First-principles data

monoclinic CuO was studied in B3LYP, where its theoretical least direct gap equals 2.78 eV.

Within r2SCAN + SOC, CsNdTe₂ in R3̄m, #166 is found to have a undoped Seebeck coefficient (600 K) of -95 μV/K.

RbK₂Au₃As₂ in R3̄m, #166 was studied in r2SCAN+rVV10, where its field gradient Vzz (Au) equals -44.5 ×10²¹ V/m², its field gradient's asymmetry (Au) equals 0.15, its quadrupole coupling size (Au) equals 589 MHz and its highest NQR line (Au) equals 296 MHz.

CaPtGe2 in Immm was studied in r2SCAN, where its field gradient Vzz (Pt) equals -16.3 ×10²¹ V/m² and its field gradient's asymmetry (Pt) equals 0.59.

The 193Ir Mössbauer effect in BaIrAgIn₂ in P4/mmm, #123 was studied in r2SCAN, where its quadrupole splitting (Ir) equals -0.48 mm/s, its field gradient Vzz (Ir) equals -3.10 ×10²¹ V/m² and its field gradient's asymmetry (Ir) equals 0.00.

Within r2SCAN, Fe₃PtAs₈ in P2/m, #10 is found to have a mean Bader basin volume (Fe) of 11.0 Å³, a mean Bader basin volume (Pt) of 18.3 Å³ and a mean Bader basin volume (As) of 18.3 Å³.

Within r2SCAN+rVV10, Y₃InSe in Pnma, #62 is found to have a volume of 27.2 Å³/atom.

Within r2SCAN + SOC, electron transport in ZrSiTe in P4/nmm, #129 (remark: The undoped crystal's own electrons and holes change the coefficient by 10 μV/K or more up to 10²¹ per cm³ at 300 K, up to 10²¹ at 600 K and up to 10²¹ at 900 K, and the second set's often at heavier doping and lower temperature too. Those values hang on the overlap, and on giving electrons and holes the same relaxation time. r2SCAN can close a real gap. HSE06 gives these bands no gap) is found to have a Seebeck coefficient at 600 K (doping 1e+21 per cm³) of -4 μV/K.

Within r2SCAN+rVV10, Cs₃Ho₃US₈ in R3̄m, #166 (remark: 4f levels left out) is found to have a formation energy with spin-orbit coupling of -2.104 eV/atom.

Within HSE06, RbCaFe₂Cl₈ in C2/m, #12 is found to have a sizes of the largest moments within atomic spheres (Fe) of 4.07 μB and a sizes of the largest moments within atomic spheres (Cl) of 0.20 μB.

Within HSE06 + SOC, hole carriers in K₂PdBr₄ in P4/mmm, #123 is found to have a Seebeck coefficient at 900 K (doping 1e+18 per cm³) of 802 μV/K, a Seebeck coefficient at 900 K (doping 1e+19 per cm³) of 604 μV/K, a Seebeck coefficient at 900 K (doping 1e+20 per cm³) of 406 μV/K and a Seebeck coefficient at 900 K (doping 1e+21 per cm³) of 208 μV/K.

Within r2SCAN + SOC, ZrAs2 in Pnma (remark: The undoped crystal's own electrons and holes change the coefficient by 10 μV/K or more up to 10²⁰ per cm³ at 300 K, up to 10²¹ at 600 K and up to 10²¹ at 900 K, and the second set's often at heavier doping and lower temperature too. Those values, of which some even have their sign reversed, hang on the overlap, and on giving electrons and holes the same relaxation time. r2SCAN can close a real gap. HSE06 gives these bands no gap) is found to have a undoped Seebeck coefficient (900 K) of -11 μV/K.

R-3m YOF(0001) on P4/nmm BiOBr(001) was studied in r2SCAN+rVV10 with HSE06 band edges (remark: this method missed its lab check), where its conduction offset (film less substrate) equals 4.51 eV.

Nb on Ti's site in Mg2TiO4 in P4122 (in the growth that favours it most) was studied in r2SCAN with HSE06 band edges, where its formation energy with Fermi level in mid gap equals -1.08 eV.

Ba₂SmUS₆ in P2₁/c, #14 was studied in r2SCAN+rVV10 (remark: 4f levels left out), where its formation energy with spin-orbit coupling equals -2.226 eV/atom.

Within r2SCAN with HSE06 band edges, a Mn-on-Ca substitution (Mn_Ca) in beta-Ca₂SiO₄ (crystallographic site 4e at (0.02, 0.0, 0.3), synthesis conditions most favoring the defect) (remark: further charges may be stable) is found to have a formation energy with Fermi level at valence band top (charge +1) of -1.23 eV and a formation energy with Fermi level at valence band top (charge 0) of 0.93 eV.

CrMn₂Pt in P4/mmm, #123 was studied in r2SCAN, where its field gradient's asymmetry (Mn) equals 0.12.

Within r2SCAN + SOC, V₂Pd₈Cu in C2/m, #12 is found to have an orbital moments (spins along [−0.21 0 1], V) of 0.026 μB, an orbital moments (spins along [−0.21 0 1], Cu) of 0.001 μB, an orbital moments (spins along [203], V) of 0.019 μB and an orbital moments (spins along [203], Cu) of 0.003 μB.

MgAl₂Se₄ in I4̄2m, #121 was studied in r2SCAN and r2SCAN+rVV10 (remark: signs depend on the cell's orientation), where its ions' part of the Pockels coefficient (r63) equals -0.11 pm/V and its ions' part of the Pockels coefficient (r41) equals -0.25 pm/V.

Within r2SCAN + SOC, Cu₃CoS₄ in I4̄2m, #121 is found to have an orbital moments (spins along c, S) of -0.002 μB and an orbital moments (spins along a, S) of -0.003 μB.

Within r2SCAN, the 193Ir Mössbauer effect in Sc₃Ir in Cmcm, #63 is found to have a quadrupole splitting (Ir) of 3.21 mm/s, a field gradient Vzz (Ir) of 20.8 ×10²¹ V/m² and a field gradient's asymmetry (Ir) of 0.06.

a bilayer with MoO₃ on top of GaSe was studied in r2SCAN+rVV10 (remark: unreliable, as it has next to no gap), where its spacing equals 2.933 Å and its interface dipole equals 0.781 eV.

A Nb-on-W substitution (Nb_W) in Ba₂SrWO₆ in R3̄, #148 (growth conditions giving the lowest defect formation energy) was studied in r2SCAN with HSE06 band edges (remark: further charges may be stable), where its formation energy with Fermi level at valence band top (charge -1) equals 2.18 eV.

KGa₃ in I4̄m2, #119 was studied in r2SCAN, where its rms displacement along one axis at 298 K (K) equals 0.159 Å and its rms displacement along one axis at 298 K (Ga) equals 0.110 Å.

Y4C7 in P21/c was studied in HSE06 + SOC, where its undoped Seebeck coefficient (600 K) equals 36 μV/K and its undoped Seebeck coefficient (900 K) equals -27 μV/K.

Within r2SCAN, TiPd₆Au₂ in Fmmm, #69 is found to have a field gradient Vzz (Au) of -9.27 ×10²¹ V/m² and a field gradient's asymmetry (Au) of 0.02.

MgSn₂O₃ in Pnma, #62 was studied in r2SCAN shifted to the HSE06 gap, where its direct absorption at 589 nm equals 3.7 per μm.

Within r2SCAN, Na₂Ca₃BiO₆ in C2/m, #12 is found to have a formation energy of -2.33 eV/atom.

Within r2SCAN, Cs2Na(CO3)2 in R-3m is found to have a Curie temperature of 20 K, a mean field temperature of 137 K, a Curie Weiss temperature of 137 K, a magnon bandwidth of 627 meV, a spin wave stiffness of 80 meV Å² and an exchange stiffness of 0.18 pJ/m.

Cs₂AgYbCl₆ in Fm3̄m, #225 was studied in r2SCAN+rVV10, where its mean Bader charge (Cs) equals 0.88 e, its mean Bader charge (Ag) equals 0.70 e, its mean Bader charge (Yb) equals 1.99 e and its mean Bader charge (Cl) equals -0.74 e.

Zr₂Ir₃Ge in R3̄m, #166 was studied in r2SCAN, where its field gradient Vzz (Ir) equals -15.1 ×10²¹ V/m² and its field gradient's asymmetry (Ir) equals 0.67.

La₂IrPt₃Sb₄ in P4̄m2, #115 was studied in r2SCAN, where its quadrupole coupling size (Ir) equals 304 MHz and its highest NQR line (Ir) equals 152 MHz.